First-principles data

Formula; Space group; System; Theory; Remark; Result
B-Ta2O5; C2/c; Pt on Ta's site; DD-RSH-CAM; -; "closest platinum–oxygen distance, charge state -3 1.97 Å; platinum displacement from the lattice site in the -3 charge state 0.25 Å"
ZnGaInO4; P2/m; P substitutional on O, Ga and Zn ordered in rows, charge +2, spin 1/2, on the O site with 2 Ga and 2 Zn at a mean 2.03 Å, about C1 symmetry, nucleus: O with 1 Ga at 1.97 Å and 3 In at 2.18 to 2.38 Å, 2.73 Å from the atom with the most spin; PBEsol on HSE06 geometries; this charge is never the stable one; "¹⁷O hyperfine coupling (Axx + Ayy + Azz)/3 -9.69 MHz; uniaxial hyperfine constant b of the oxygen-17 nucleus (A∥ = a + 2b) -8.93 MHz; ¹⁷O quadrupolar coupling constant CQ -1.75 MHz; integrated spin magnetization in the atom's Voronoi volume 0.056 electrons"